{"compound": "K2NiF4-type Ca2SiO4", "system": "substitutional W impurity at the Ca site, substituted fraction x = 1/10", "method": "rVV10", "remark": "doubtful: it includes the strain energy of another functional's geometry", "substitution energy E_sub [eV]": 9.35}
{"compound": "CoPtF6", "space_group": "R-3", "system": "Ni substituting for Co, 1 in 4", "method": "r²SCAN+rVV10", "substitution energy E_sub [eV]": 0.09}
{"compound": "KInGe2O6", "space_group": "No. 15", "system": "substitutional P impurity at the O site (site 2 of 3), substituted fraction x = 1/24", "method": "GGA-PBEsol", "substitution energy E_sub [eV]": 5.29}
{"compound": "Y5Si3", "space_group": "P63/mcm", "system": "Ta substituting for Y (15-fold site), 1 in 20", "method": "optB88-vdW", "remark": "doubtful: it includes the strain energy of another functional's geometry", "substitution energy E_sub [eV]": 1.94}